Calculated properties

## Ag₂ZnSiTe₄ (space group I4̄2m, no. 121), Ga_{Si}, 1 in 5
rev-vdW-DF2 results
remark: doubtful
substitution energy: -0.89 eV

## H₈CdCuO₄Cl₄ (space group P1̄, no. 2), F_{Cl} (2-fold site), 1 in 12
SevenNet-0 (machine-learned potential) results
substitution energy: -1.29 eV

## Pd₂Au₃Cu (space group C2/m, no. 12), Ag_{Pd} (site 1 of 3), 1 in 12
MACE-MPA-0 (machine-learned potential) results
substitution energy: 0.01 eV

## A15 V₃Al, Be_{Al}, 1 in 8
HSE06 results
remark: doubtful: it includes the strain energy of another functional's geometry
substitution energy: 0.47 eV

## Ga₆TeSe₂S₃ (space group P3m1, no. 156), Zn_{Ga} (site 3 of 6), 1 in 18
MACE-MPA-0+D3(BJ) (machine-learned potential) results
substitution energy: 0.17 eV

## Cu₃Ge (space group P6₃/mmc, no. 194), Ag_{Cu}, 1 in 18
AM05 results
remark: doubtful: it includes the strain energy of another functional's geometry
substitution energy: 0.56 eV

## Y2Ir4NiGa3 (space group C222), Zn substituting for Ga (4-fold site), 1 in 9
PET-MAD-S 1.6 (machine-learned potential) results
substitution energy: 0.80 eV

## Cu₂ZnSiSe₃Te (space group Cm, no. 8), Hg_{Cu}, 1 in 8
PBEsol results
remark: doubtful
substitution energy: 1.01 eV